H_i in a-In₂O₃, 180-atom sample no. 5 by r2SCAN + transition-state theory (remark: a learned potential made the glass; the activation energy is too high, to judge by measurements) → log₁₀(D₀ / cm² s⁻¹) for charge state +1, 100–400 °C -1.5